Computed values

We ran RPBE on rescaled r2SCAN geometries on a free-standing 1.9 nm thick (110) film of RuAl (space group Pm-3m) (9 atomic layers, 300 K, current along [1-10]) (remark: not checked against measurements; functionals differ widely on its moments) and found that its width-normalized ballistic conductance is 22.8 G₀/nm, its Sharvin conductance per unit cross section GSh/A is 0.920 ×10¹⁵ S/m², its Sharvin conductance per unit area relative to the bulk value is 0.693 and its ratio of electrical conductivity to that of the bulk for a common constant relaxation time is 0.551. When an unsupported 0.66-nm-thick nanosheet with (100) faces, made of CoSi (cobalt monosilicide) (space group P2₁3) (12 atomic planes, top and bottom Co/Si-terminated and truncated 0.87 Å above the next Co/Si plane, ordered N adatoms on the top face at a coverage of 5.2 nm⁻², 300 K, in-plane transport along the less conducting <100> axis) is calculated with r²SCAN (remark: not checked against measurements; magnetic here, unlike the bulk, perhaps spuriously; functionals differ widely on its moments), the width-normalized ballistic conductance is 2.12 G₀/nm, the Sharvin conductance per unit cross section GSh/A is 0.250 ×10¹⁵ S/m², the Sharvin conductance per unit area relative to the bulk value is 3.81, the ratio of electrical conductivity to that of the bulk for a common constant relaxation time is 4.94, the relative contribution of the majority spin channel to the total ballistic conductance is 78 % and the ballistic conductance normalised by that of the bare film for the same transport direction is 0.662. We ran PBEsol + non-self-consistent spin-orbit coupling on rescaled r2SCAN geometries on a free-standing 0.44 nm thick (111) film of Ir (space group Fm-3m) (2 atomic layers, 300 K, current along [1-21]) (remark: not checked against measurements) and found that its width-normalized ballistic conductance is 11.5 G₀/nm, its Sharvin conductance per unit cross section GSh/A is 2.01 ×10¹⁵ S/m², its Sharvin conductance per unit area relative to the bulk value is 1.05 and its ratio of electrical conductivity to that of the bulk for a common constant relaxation time is 0.705. When an unsupported 0.72-nm-thick nanosheet with (100) faces, made of Cu (copper) (space group Fm3̄m) (conduction along [001] at 300 K, 4 atomic planes thick) is calculated with RPBE on rescaled r2SCAN geometries (remark: not checked against measurements), the width-normalized ballistic conductance is 9.86 G₀/nm, the Sharvin conductance per unit cross section GSh/A is 1.04 ×10¹⁵ S/m², the Sharvin conductance per unit area relative to the bulk value is 0.990 and the ratio of electrical conductivity to that of the bulk for a common constant relaxation time is 0.919. We ran RPBE on rescaled r2SCAN geometries on an unsupported 0.7-nm-thick nanosheet with (101̄0) faces, made of Ru (ruthenium metal) (space group P6₃/mmc) (6 atomic planes, top and bottom Ru-terminated and truncated 0.78 Å above the next plane, [0001] transport at 300 K) (remark: not checked against measurements; functionals differ widely on its moments) and found that its ballistic-limit G/W (chemical potential shift Δμ = -0.2 eV) is 11.6 G₀/nm, its ballistic-limit G/W (chemical potential shift Δμ = -0.1 eV) is 11.9 G₀/nm, its ballistic-limit G/W (chemical potential shift Δμ = +0.1 eV) is 10.3 G₀/nm and its ballistic-limit G/W (chemical potential shift Δμ = +0.2 eV) is 9.76 G₀/nm. When a free-standing 0.68 nm thick (110) film of WSi2 (space group I4/mmm) (3 atomic layers, 300 K, current along [1-10]) is calculated with PBEsol + non-self-consistent spin-orbit coupling on rescaled r2SCAN geometries (remark: not checked against measurements), the width-normalized ballistic conductance is 6.53 G₀/nm, the Sharvin conductance per unit cross section GSh/A is 0.743 ×10¹⁵ S/m², the Sharvin conductance per unit area relative to the bulk value is 5.63 and the ratio of electrical conductivity to that of the bulk for a common constant relaxation time is 2.90. We ran PBEsol + non-self-consistent spin-orbit coupling on rescaled r2SCAN geometries on a free-standing 3.04 nm thick (110) film of Ta (space group Im-3m) (13 atomic layers, 300 K, current along [001]) (remark: not checked against measurements; a lower magnetic state may have been missed) and found that its width-normalized ballistic conductance is 66.2 G₀/nm, its Sharvin conductance per unit cross section GSh/A is 1.70 ×10¹⁵ S/m², its Sharvin conductance per unit area relative to the bulk value is 0.912 and its ratio of electrical conductivity to that of the bulk for a common constant relaxation time is 0.833. When an unsupported 0.71-nm-thick nanosheet with (100) faces, made of CoSi₂ (cobalt disilicide) (space group Fm3̄m) (5 atomic layers, Si-terminated on both sides, ordered H adlayer of 7.1 atoms/nm² on the top surface, T = 300 K, transport along [001]) is calculated with PBEsol on rescaled r2SCAN geometries (remark: not checked against measurements), the ballistic-limit G/W (chemical potential shift Δμ = -0.2 eV) is 7.05 G₀/nm, the ballistic-limit G/W (chemical potential shift Δμ = -0.1 eV) is 6.62 G₀/nm, the ballistic-limit G/W (chemical potential shift Δμ = +0.1 eV) is 6.83 G₀/nm and the ballistic-limit G/W (chemical potential shift Δμ = +0.2 eV) is 7.31 G₀/nm.